With r²SCAN+rVV10, we obtain for Zr(NMe2)4 adsorbed on bare Mo(110) (molecular adsorption, coverage 0.89 nm⁻²) a deformation energy of the surface of 0.41 eV, a deformation energy of the adsorbate of 1.38 eV, an interaction energy of the deformed adsorbate and surface of -5.62 eV and a nonlocal dispersion term of the adsorption energy of -1.36 eV.

With scalar-relativistic r²SCAN, we obtain for an isolated neutral Mn–Br atom pair (for the lowest-energy unrestricted determinant found) a net number of unpaired spins (2 Å apart) of 6.

Calculations on interstitial Hf in monoclinic HfO2 in P21/c (charge +1, spin 1/2, about C1 symmetry, nucleus: O with 4 Hf at 2.12 to 2.23 Å, 4.66 Å from the atom with the most spin) with HSE yield a net p spin on the atom (in its PAW sphere) of 0.006 electrons.

With r²SCAN ΔSCF on r²SCAN+rVV10 geometries, we obtain for a C atom (in C5H13OSi; bonded to 3 H and Si; one of 2 alike) of the adsorbed product of the step O-SiMe2(NMe2)* + iPrOH → O-SiMe2(OiPr)* + HNMe2 (earlier: SiMe2(NMe2)2 binds at O-H and loses NMe2 as HNMe2) on SiO2(101) (α-cristobalite, single SiOH: 4.9 nm⁻²) (adsorbed at a surface density of 0.61 × 10¹⁴ per cm²) (remark: not checked against measurements; the product may have lower forms) a core-level C 1s binding-energy shift (relative to C bonded to 3 H and Si in gaseous SiMe2(NMe2)2) of 0.54 eV, an initial-state part of the C 1s shift (relative to C bonded to 3 H and Si in gaseous SiMe2(NMe2)2) of 0.97 eV and a final-state (screening) part of the C 1s shift (relative to C bonded to 3 H and Si in gaseous SiMe2(NMe2)2) of -0.43 eV.

Calculations on a C atom (in C3H9Si; bonded to 3 H and Si; one of 3 alike) of the adsorbed product of the step SiMe3(NMe2) → SiMe3* + NMe2* on clean TiN(100) surface (adsorbed at a surface density of 0.86 × 10¹⁴ per cm²) with RPBE ΔSCF on r²SCAN+rVV10 geometries (remark: its lab check passed, but had no case like this; the product may have lower forms; the hole is probably overscreened in this small cell) yield a core-level C 1s binding energy (from the Fermi level, calibrated to one measured line) of 285.28 eV.

Calculations on the precomplex for the vapor-phase addition of MoO2Br2 to cyclic OSiH2OSiH2OSiH2OSiH2 forming MoO2(OSiH2OSiH2OSiH2OSiH2Br)Br (singlet; second reactant: a molecular model of a siloxane ring of four Si; surface modeled: silica) with PW6B95-D3(BJ)//ωB97X-D3(BJ) (remark: not checked against measurements) yield an enthalpy at 298 K relative to the separated reactants of -35.7 kJ/mol.

Calculations on the gas-phase dissociative ionization e⁻ + GeMe2(NMe2) → GeMe(NMe2) + CH3⁺ + 2 e⁻ with PBE0-D3(BJ)//ωB97X-D3(BJ) (remark: not checked against measurements) yield a thermochemical threshold energy at 0 K of 11.51 eV.

With r²SCAN, we obtain for a Ga atom (bonded to 4 O; 3.55 Å from the defect) at an O vacancy holding one H (charge +1; as H on metal; the missing O was bonded to 2 In, 1 Ga and 1 Zn; nearest metals Ga at 1.7 Å, In at 2.4 Å, Zn at 2.6 Å, In at 2.8 Å and Zn at 3.2 Å) in amorphous InGaZnO4 (a-InGaZnO4) (remark: such values missed their lab check; a learned potential made the glass) a quadrupole coupling C_Q of ⁷¹Ga of 12.7 MHz and a field-gradient asymmetry η of 0.23.

With r²SCAN on HSE06 geometries, we obtain for substitutional Ag complexed with H in an interstitial position in Si (charge -1, spin 1/2, about Cs symmetry, nucleus: H with 1 Si at 1.55 Å and 1 Ag at 1.76 Å, part of the defect, 2.92 Å from the atom with the most spin) (remark: not fully relaxed) an isotropic ¹H hyperfine coupling a of 0.33 MHz, an axial ¹H hyperfine coupling b (A∥ = a + 2b) of -1.37 MHz and a net spin on the atom (in its Voronoi cell) of 0.021 electrons.

With GGA-PBEsol, we obtain for polar orthorhombic (Pca21) Hf0.5Zr0.5O2 ((111) film at +1% biaxial strain, one quasi-random Hf16Zr16O64 cell) (remark: not checked against measurements) a lattice constant a of 5.266 Å, a lattice constant b of 5.055 Å and a lattice constant c of 5.072 Å.

Calculations on gaseous Sb(NH2)2 (name: diamidoantimony) with B2GP-PLYP-D3(BJ)//ωB97X-D3(BJ) (remark: not checked against measurements) yield a vertical ionization energy of 6.84 eV, an adiabatic ionization energy of 6.37 eV, a vertical electron affinity of 0.28 eV, an adiabatic electron affinity of 0.86 eV and an anion vertical detachment energy of 1.06 eV.

With HSE06 + Boltzmann transport with a constant relaxation time, we obtain for TiCuSi in Pnma (crystal structure from r2SCAN, cell edges b, a, c in order of increasing length) (remark: the same calculation in r2SCAN missed its lab check on Hall coefficients for a constant mean free path) an ordinary weak-field Hall coefficient at 295 K (negative if electron-like) (field along a) of 1.43 ×10⁻¹⁰ m³/C, an ordinary weak-field Hall coefficient at 295 K (negative if electron-like) (field along b) of 5.40 ×10⁻¹⁰ m³/C, an ordinary weak-field Hall coefficient at 295 K (negative if electron-like) (field along c) of 3.27 ×10⁻¹⁰ m³/C and an ordinary weak-field Hall coefficient at 295 K (negative if electron-like) (averaged over directions) of 3.37 ×10⁻¹⁰ m³/C.

Calculations on an O atom (bonded to 1 In, 1 Ga and 2 Zn at 1.90 to 2.17 Å) in amorphous In-Ga-Zn oxide (In:Ga:Zn = 3:1:2) (defect-free, quenched sample 2) with r²SCAN (remark: such values missed their lab check; a learned potential made the glass) yield a quadrupole coupling C_Q of ¹⁷O of -3.02 MHz and a field-gradient asymmetry η of 0.48.

With r²SCAN, we obtain for cleavage along the (100) plane of Rh in Fm-3m (cut across the 1.90 Å interlayer gap) a rigid separation energy (at a rigid opening of 0.15 Å) of 0.169 J/m², a rigid separation energy (at a rigid opening of 0.3 Å) of 0.570 J/m², a rigid separation energy (at a rigid opening of 0.45 Å) of 1.084 J/m², a rigid separation energy (at a rigid opening of 0.54 Å) of 1.412 J/m², a rigid separation energy (at a rigid opening of 0.6 Å) of 1.631 J/m² and a rigid separation energy (at a rigid opening of 0.8 Å) of 2.331 J/m².

With transition-state theory on rev-vdW-DF2//r²SCAN+rVV10 (no better than guessing on published processes), we obtain for the initial uptake of RuO4 after the inhibitor trimethoxy(phenyl)silane (100 Pa; a layer with a one-molecule gap in each cell wherever it stays) on bare TiN(100) versus amorphous SiO2 with 4.1 OH per nm² (precursor at 10 Pa) (remark: this method missed its lab check on sticking probabilities; first steps on ideal surfaces, not a film's selectivity; one patch of a glass that a learned potential made; the limits are for a further step that takes 1 s or no time; the slab has a lower form; this approach missed its lab check on selectivity; uptake on TiN(100) may be too high) a lower limit of log10 of the uptake rate on TiN(100) over that on SiO2 (150 °C) of 12.2, a lower limit of log10 of the uptake rate on TiN(100) over that on SiO2 (250 °C) of 10.7, a lower limit of log10 of the uptake rate on TiN(100) over that on SiO2 (350 °C) of 9.6, a upper limit of log10 of the uptake rate on TiN(100) over that on SiO2 (150 °C) of 24.7, a upper limit of log10 of the uptake rate on TiN(100) over that on SiO2 (250 °C) of 23.1 and a upper limit of log10 of the uptake rate on TiN(100) over that on SiO2 (350 °C) of 21.9.

Calculations on the reaction Ru(dmpd)2* → Ru(CH3C(CH)CHC(CH2)CH3)(dmpd)* + H* on Ru(10-15) (dmpd: 2,4-dimethylpentadienyl) with optB88-vdW//rev-vdW-DF2 (remark: this method puts whole depositions too far uphill) yield a reaction energy (each species adsorbed separately) of -1.55 eV.

Calculations on the ligand exchange [Ti(OH)4(H2O)2] + NH3 → [Ti(NH3)(OH)4] + 2 H2O in water with PBE0-D3(BJ)/SMD//B3LYP-D4 with 12 explicit outer waters (remark: not checked against measurements, and ωB97M-V/SMD's mean absolute error on binding constants is 1.8 log units) yield a log10 of the equilibrium constant at 25 °C of 4.4.

Calculations on the gas-phase reaction Ti(iBu)(OMe)3 → Ti(OMe)3 + iBu with PBE0-D3(BJ) yield a bond dissociation enthalpy at 298 K of 217.4 kJ/mol and a reaction entropy at 298 K and 1 bar of 230 J/(mol K).

With CCSD(T)//ωB97X-D3(BJ), we obtain for the gas-phase dissociative electron attachment e⁻ + AlBr3(NCMe) → AlBr2(NCMe) + Br⁻ (NCMe: acetonitrile) (remark: not checked against measurements) a thermochemical threshold energy at 0 K of 1.28 eV.

With RPBE, we obtain for WAlB MAB phase (remark: not checked against measurements) a Fermi surface area summed over both spins of 13.5 Å⁻², a mean Fermi velocity of 5.38 ×10⁵ m/s and a density of states at the Fermi level of 0.201 states/(eV atom).

Calculations on polar orthorhombic (Pca21) ZrO2 with Mg on 3.12% of the cation sites and compensating vacancies on 1.56% of the O sites (stress-free, one quasi-random Zr31MgO63 cell) with r²SCAN (remark: not checked against measurements) yield a Hill bulk modulus of 197 GPa and a Hill shear modulus of 99 GPa.

Calculations on the reaction N2H4(g) + H* → N2H3* + H2(g) (exchange with a surface group; the molecule's H atom bonds to the surface group's H atom, and the rest of the molecule stays on the surface) at a surface Ga atom on otherwise clean GaN(10-10) surface (slab model with a 1.32 nm² lateral cell) with transition-state theory on rev-vdW-DF2//r²SCAN+rVV10 (remark: not checked against measurements; the barrier may be largely the molecule's release from another site) yield a log10 of the rate of crossing the barrier in s⁻¹ (from the gas at 1 Torr, per free site, 700 °C) of 1.3, a log10 of the rate of crossing the barrier in s⁻¹ (from the gas at 1 Torr, per free site, 900 °C) of 1.3, a log10 of the rate of crossing the barrier in s⁻¹ (from the gas at 1 Torr, per free site, 1100 °C) of 1.4, a log10 of the rate constant of crossing the barrier in s⁻¹ (from the adsorbed state, 700 °C) of 3.4, a log10 of the rate constant of crossing the barrier in s⁻¹ (from the adsorbed state, 900 °C) of 5.2 and a log10 of the rate constant of crossing the barrier in s⁻¹ (from the adsorbed state, 1100 °C) of 6.4.

Calculations on the reaction AlCl(NCO)(g) → AlCl(g) + NCO(g) with PBE0-D3(BJ)//ωB97X-D3(BJ) (remark: not checked against measurements) yield a bond dissociation energy at 0 K of 3.25 eV.

Calculations on the model's 18 N atoms bonded to four Ga in the Al0.25Ga0.75N in a stack of SiO2 on polar-face Al0.25Ga0.75N with PBEsol on HSE06 geometries (remark: atoms' shifts narrowly missed their lab check; one small model of the interface) yield a mean initial-state N 1s binding-energy shift (relative to the mean line inside the Al0.25Ga0.75N) of 0.17 eV, a lowest initial-state N 1s binding-energy shift (relative to the mean line inside the Al0.25Ga0.75N) of -0.13 eV and a highest initial-state N 1s binding-energy shift (relative to the mean line inside the Al0.25Ga0.75N) of 0.42 eV.